compound  symmetry  case  theory  remark  result
diamond cubic Si  Fd-3m  B on Si's site next to interstitial Si, charge 0, spin 1/2, about Cs symmetry, nucleus: Si with 4 Si at 2.35 to 2.36 Å, 5.61 Å from the atom with the most spin, mean of 2 alike  HSE06  this charge is never the stable one; the isotropic part lacks core polarization  ²⁹Si HFC A_xx (principal value of smallest magnitude) -20.3 MHz; median-magnitude eigenvalue of A(²⁹Si) -20.9 MHz; ²⁹Si principal hyperfine coupling constant of largest magnitude -27.4 MHz
tetragonal tungsten disilicide  I4/mmm, no. 139  (101) top surface, current in that plane and perpendicular to [010], single crystal with fully diffuse surfaces  r²SCAN + a Boltzmann size-effect model  not checked against measurements; its bulk resistivity comes from a calculation that missed its lab check  square-wire resistivity at 295 K and 5 nm linewidth 81.8 uOhm cm; square-wire resistivity at 295 K and 10 nm linewidth 46.3 uOhm cm; square-wire resistivity at 295 K and 20 nm linewidth 28.0 uOhm cm
amorphous ternary oxide containing indium and zinc in a mole ratio of 1 to 1  -  In atom (neighbours O at 2.05, 2.09, 2.14, 2.18 and 2.32 Å; nearest metal Zn at 2.99 Å; 2.54 Å from the defect) at an O vacancy (charge +2; the missing O was bonded to 3 In and 1 Zn; nearest metals Zn at 2.1 Å, In at 2.2 Å, In at 2.5 Å, In at 2.7 Å and Zn at 3.4 Å)  HSE06 ΔSCF on r²SCAN geometries  not checked against measurements; a learned potential made the glass; without the cell's charged background, about 0.2 eV higher per unit of positive charge  In 3d core-level binding energy shift relative to the In average in the defect-free film 0.39 eV
gaseous BMe2(NCO)  -  name: (isocyanato)dimethylborane  B2GP-PLYP-D3(BJ)//ωB97X-D3(BJ)  not checked against measurements  vertical IP 10.53 eV; adiabatic IE 9.91 eV
the reaction AlH(CH3)2Cl* → AlH(CH3)Cl* + CH3* on Al-terminated RuAl(100)  -  -  r²SCAN+rVV10//rev-vdW-DF2  the same calculation in rev-vdW-DF2 missed its lab check; a lower path, on which other bonds change too, may exist  intrinsic activation energy of the surface step, from the adsorbed reactant 1.61 eV
decomposition of surface-bound CHNH to surface-bound CH and NH on silicon-terminated NbSi₂(101̄2)  -  -  harmonic transition-state theory on optB88-vdW//rev-vdW-DF2  the same calculation in rev-vdW-DF2 missed its lab check on barriers; the surface itself rearranges  common logarithm of the rate constant of the back reaction in s⁻¹ per site, at 300 °C and unit coverages -3.1
a-In–Ga–Zn–O with cation ratio In:Ga:Zn = 4:1:1  -  O atom (bonded to 2 In and 1 Zn; 3.97 Å from the defect) at interstitial H (charge -1; as H on metal; nearest metals In at 1.8 Å, Zn at 2.1 Å, In at 2.6 Å, Zn at 2.8 Å and In at 3.0 Å)  HSE06 on r²SCAN geometries  such values missed their lab check; a learned potential made the glass; usually not the lowest form at this charge  C_Q (e²qQ/h) of ¹⁷O 5.58 MHz
reaction Ni(Me-amd)* → Ni(CH3NC(CH3)NCH2)* + H* on Ni(111)  -  Me-amd: N,N'-dimethylacetamidinate  rev-vdW-DF2  -  transition-state C–H bond length for the bond being broken 1.50 Å; ν‡ (magnitude of the imaginary frequency, fixed slab) 944 cm^-1; q_Bader(ads) at the TS -0.20 e; ZPE correction to the forward barrier -0.18 eV
Mo2N (fcc metal with ordered N in half of its octahedral holes)(001) / fcc Cu(111) junction  -  listed from the bottom up, matched at 3:10 surface cells, strained by up to 1.5%, each crystal's close-packed rows turned from the last one's by 14°  r²SCAN  an idealized interface  interlayer spacing (between the lower Mo2N and the upper Cu) 2.33 Å; min. interfacial d(N-Cu) (bottom Mo₂N to top Cu) 2.27 Å; min. interfacial d(Mo-Cu) (bottom Mo₂N to top Cu) 2.59 Å
dissociative electron attachment to gas-phase AlH₃(AsH₃) producing AlH₃⁻ and AsH₃  -  -  CCSD(T)//ωB97X-D3(BJ)  not checked against measurements  thermodynamic threshold (T = 0 K) 0.05 eV
gas-phase dissociative electron attachment e⁻ + Ir(EtCp)2 → Ir(EtCp)⁻ + EtCp  -  -  ωB97M-V//ωB97X-D3(BJ)  not checked against measurements  thermodynamic threshold (T = 0 K) 3.57 eV
gaseous BH(AsH3)  -  name: (arsine)hydridoboron  r²SCAN-D4//ωB97X-D3(BJ)  not checked against measurements  vertical detachment energy (VDE) of the structurally rearranged anion 1.00 eV
Al₇N₈Sc  Cm, no. 8  In_Al center, an ordered alloy, on the 2a site with 4 N neighbours at a mean 1.91 Å, with the pure elements as reservoirs  r²SCAN with HSE06 band edges  not checked against measurements  formation energy ΔE_f with the Fermi level at the center of the bandgap 3.33 eV; ground-state defect charge for E_F − E_V = E_g/2 0.00 e
amorphous SiO₂ with 4.1 OH per 100 Å² of surface  -  reaction Ru(tmm)(CO)3 → Ru(tmm)(CO)2* + CO (Ru(tmm)(CO)3 = tricarbonyl(trimethylenemethane)ruthenium) at a full inhibitor layer of trimethoxy(propyl)silane (bound by Si(nPr)(OMe)3 + H* → SiC5H13O2* + CH4O; 2.8 per nm²), less one molecule per cell,, 1.45 nm² cell  r²SCAN+rVV10  an unconfirmed saddle; one patch of a glass that a learned potential made; the slab has a lower form  Ru–O distance between the reacting atoms in the transition state 2.68 Å; Ru–C distance between the reacting atoms in the transition state 2.85 Å
gaseous Se(CF3)⁺  -  triplet, cation of: (trifluoromethyl)selenium  ωB97X-D3(BJ)  -  Hirshfeld charge on Se 0.74 e; Hirshfeld charge on the CF₃ group 0.26 e; Hirshfeld spin density on Se 1.93; spin population on CF₃ (Hirshfeld) 0.07
Y + Tl system (two neutral atoms in free space)  -  lowest electronic state found, relative to the separate atoms  scalar-relativistic PBE0  not checked against measurements  energy relative to the separated atoms at R = 0.8 Å 713.6 eV; energy relative to the separated atoms at R = 0.9 Å 438.3 eV; energy relative to the separated atoms at R = 1 Å 276.6 eV
gas-phase reaction SiI3CH2CHCH2 → CH2CHCH2I + SiI2  -  -  optB88-vdW//PBE0-D3(BJ)  not checked against measurements  enthalpy of reaction at 298 K 229.3 kJ/mol
bare W(110) surface  -  reaction Ta(NtBu)(NMe2)3 → Ta(NtBu)(NMe2)2* + NMe2* (Ta(NtBu)(NMe2)3 = (tert-butylimido)tris(dimethylamido)tantalum) at a full inhibitor layer of (dimethylamino)trimethylsilane (bound by SiMe3(NMe2) → SiC5H14N* + ½ H2; 2.0 per nm²), less one molecule per cell,, 1.48 nm² cell, gas at 10 Pa  transition-state theory on rev-vdW-DF2//r²SCAN+rVV10  not checked against measurements; with estimated vibrations  Arrhenius activation energy at 250 °C, relative to the adsorbed state 0.64 eV; log10 k_fwd (k_fwd in s⁻¹, adsorbed reactant) at 250 °C 6.9; base-10 logarithm of the reverse rate coefficient in s⁻¹ at 250 °C 6.7; lg(r_f / s⁻¹) per site, reverse reaction excluded, T = 250 °C 3.6
the aqueous cleavage of the Si-N bond of SiF3-NHSiH3 (a cluster model of silicon nitride) by NH2OH (by its O)  -  3 further explicit waters, etchant at 1 mol/L, associative path  LC-ωPBE-D3(BJ)/SMD//B3LYP-D4  this method missed its lab check; the change with temperature is unreliable; another path, with a much lower barrier, may be taken instead; ωB97M-V's Si-N barriers are far below those from measured etch rates  log10 of the Eyring rate constant per bond (s⁻¹) at 80 °C and 1 M etchant 7.0
Mo₂N (dimolybdenum nitride)  I4₁/amd, no. 141  unsupported 0.75-nm-thick nanosheet with (101) faces, made, 12 atomic layers, both faces Mo-terminated and cut 0.94 Å above the next Mo/N layer, 300 K, current along [1-1-1]  r²SCAN  not checked against measurements  Sharvin conductance per unit width with E_F shifted by -0.2 eV 6.21 G₀/nm; Sharvin conductance per unit width with E_F shifted by -0.1 eV 5.05 G₀/nm; Sharvin conductance per unit width with E_F shifted by +0.1 eV 5.16 G₀/nm; Sharvin conductance per unit width with E_F shifted by +0.2 eV 4.42 G₀/nm
aqueous-phase ligand substitution step [Ge(OH)₆]²⁻ + C₂H₅NO₂ ⇄ [Ge(C₂H₄NO₂)(OH)₅]²⁻ + H₂O  -  ligand, in any protonation state: glycinate  ωB97M-V/C-PCM//B3LYP-D4 with no outer waters  not checked against measurements, and ωB97M-V/SMD's mean absolute error on binding constants is 8.1 log units  log10(K_eq) at T = 25 °C 9.1
first transition state for hydrolysis of the Al-Sb bond of the AlSb cluster model Al(OH)₂(H₂O)-SbH₂ in aqueous solution  -  3 further explicit waters, in pure water, hydrolysis; at this point: Al-Sb breaks  ωB97M-V/SMD//B3LYP-D4  -  Al-Sb WBO (bond to leaving group) 0.27; IAO charge on the central Al atom 1.48 e; intrinsic atomic orbital (IAO) charge of the departing antimony -0.47 e
vacant O site with NH introduced, near the interface of amorphous Al₂O₃ on amorphous InGaZnO₄  -  1.5 Å into the amorphous InGaZnO4 from interface 1  TASK  one site in one model; the glass itself may hold the carrier; the passivant doesn't stay bonded at the defect; includes a wider rearrangement of the stack; the same calculation in HSE06 missed its lab check  (+4/+2) charge transition level above the VBM of amorphous InGaZnO₄ 0.57 eV
ZnO (zinc oxide)  -  (Mg_Zn + V_Zn) complex, in the lowest form on its migration path  PBEsol  a rival form or path lies close; not checked against measurements  lowest of the three principal elastic dipole components, charge -2, Fermi level pinned to the VBM (positive = lattice dilation) -0.5 eV; intermediate principal value of the elastic dipole tensor (positive = expansive) for charge state -2, Fermi level at the VBM 0.6 eV; largest elastic dipole eigenvalue at charge -2, Fermi energy at the valence-band maximum (positive if the lattice expands) 0.6 eV